First-principles data

According to DFT (r2SCAN), InNbSeS (#156) has an absorption cross section per unit volume of a small sphere in water from 400 to 700 nm of 15 μm²/μm³ and an absorption cross section per unit volume of a small sphere in water from 700 to 1350 nm of 8.9 μm²/μm³.